Simulation summary

According to HISS, Ni6AlGaSi4 in P6/mmm (remark: without LO-TO splitting) has an ω_max(Γ) of 466 1/cm. At the SevenNet-l3i5 (machine-learned potential) level, BaB2GeO6 in R-3 (remark: without LO-TO splitting) shows an ω_max(Γ) of 1193 1/cm. According to GFN1-xTB (tight binding), tetragonal Al8P2As4BiSb in I-42m (remark: without LO-TO splitting) has an ω_max(Γ) of 383 1/cm. At the SevenNet-l3i5 (machine-learned potential) level, Zr3AlO in Cmcm (remark: without LO-TO splitting) shows an ω_max(Γ) of 430 1/cm. At the rVV10 level, triclinic C28H26Sn2 in P-1 (remark: without LO-TO splitting) shows an ω_max(Γ) of 3152 1/cm. According to PET-OMat-S (machine-learned potential), hexagonal Co4ZnGaN2 in P-6m2 (remark: without LO-TO splitting) has an ω_max(Γ) of 543 1/cm. At the SevenNet-0 (machine-learned potential) level, tetragonal Pb2ZnSe2Te in I-4m2 (remark: without LO-TO splitting) shows an ω_max(Γ) of 154 1/cm. According to MACE-MPA-0 (machine-learned potential), rhombohedral Cs2FeSe2O6 in R-3m (remark: without LO-TO splitting) has an ω_max(Γ) of 741 1/cm. According to PBEsol, rhombohedral HgZn4S2Se3 in R3m (remark: without LO-TO splitting) has an ω_max(Γ) of 327 1/cm. At the PBEsol level, HgCuBrI in P3m1 (remark: without LO-TO splitting) shows an ω_max(Γ) of 190 1/cm. At the PBEsol level, orthorhombic Ge2SnSeTe2 in Immm (remark: without LO-TO splitting) shows an ω_max(Γ) of 140 1/cm. At the PET-MAD-S 1.6 (machine-learned potential) level, rhombohedral CsMg2Zn2Bi3 in R-3m (remark: without LO-TO splitting) shows an ω_max(Γ) of 296 1/cm. According to SevenNet-0 (machine-learned potential), CuInGaTe4 in P222 (remark: doubtful: it relaxed to a cell whose proportions differ from the given one's by over 8%; without LO-TO splitting) has an ω_max(Γ) of 185 1/cm. At the HSE06+D3(BJ) level, triclinic C6H3F5O3Se in P-1 (at 0.5 GPa) (remark: without LO-TO splitting) shows an ω_max(Γ) of 3443 1/cm. According to PET-OMat-S (machine-learned potential), cubic NiAgAs in F-43m (remark: without LO-TO splitting) has an ω_max(Γ) of 212 1/cm. According to PET-OMat-S (machine-learned potential), rhombohedral CuSnNS in R-3m (remark: without LO-TO splitting) has an ω_max(Γ) of 518 1/cm. At the PBEsol level, NbMnPd6 in P4/mmm (remark: without LO-TO splitting) shows an ω_max(Γ) of 218 1/cm. At the r²SCAN level, cubic PuRu in Pm-3m (+2.4% uniaxial strain along [110]) (remark: doubtful; without LO-TO splitting) shows an ω_max(Γ) of 131 1/cm. According to PBEsol, tetragonal Na2PbSiSe4 in I-42m (remark: without LO-TO splitting) has an ω_max(Γ) of 403 1/cm. At the PBEsol level, monoclinic LuSc2InN4 in P2/m (remark: without LO-TO splitting) shows an ω_max(Γ) of 610 1/cm. According to HSE06, cubic Ag7In in Fm-3m (remark: without LO-TO splitting) has an ω_max(Γ) of 159 1/cm. According to PBEsol, tetragonal Co5PbGe in P4/mmm (remark: without LO-TO splitting) has an ω_max(Γ) of 309 1/cm. According to PBEsol, FrKNaBi in P-3m1 (remark: without LO-TO splitting) has an ω_max(Γ) of 138 1/cm. At the EAM (force field) level, TiPt2Al in P4/mmm (-2% biaxial strain in the (001) plane) (remark: doubtful: it relaxed to a cell whose proportions differ from the given one's by over 8%; without LO-TO splitting) shows an ω_max(Γ) of 273 1/cm. At the PET-MAD-S 1.6 (machine-learned potential) level, BaSeCl in Immm (remark: without LO-TO splitting) shows an ω_max(Γ) of 276 1/cm. According to PBEsol, rhombohedral In7GaP5Sb3 in R3m (remark: without LO-TO splitting) has an ω_max(Γ) of 338 1/cm. According to N12, Li2RhGa in F-43m (-2.4% biaxial strain in the (001) plane) (remark: doubtful: the differences between the cells may be largely numerical noise or rounding; without LO-TO splitting) has an ω_max(Γ) of 515 1/cm. At the r2SCAN+D3(BJ) level, triclinic C10H20N6NiO8S2 in P-1 (at 2 GPa) (remark: without LO-TO splitting) shows an ω_max(Γ) of 3333 1/cm. At the PET-OMat-S (machine-learned potential) level, tetragonal Ti6In2N in P4/mmm (remark: without LO-TO splitting) shows an ω_max(Γ) of 576 1/cm. At the rigid-ion Morse (force field) level, Li2ZnSiO4 in C2/m (remark: without LO-TO splitting) shows an ω_max(Γ) of 843 1/cm. At the rVV10 level, monoclinic C20H8S2 in P21/c (at 4.5 GPa) (remark: without LO-TO splitting) shows an ω_max(Γ) of 3195 1/cm. According to PET-OMAD-S (machine-learned potential), Pt3AuCd4 in P4/mmm (remark: without LO-TO splitting) has an ω_max(Γ) of 174 1/cm.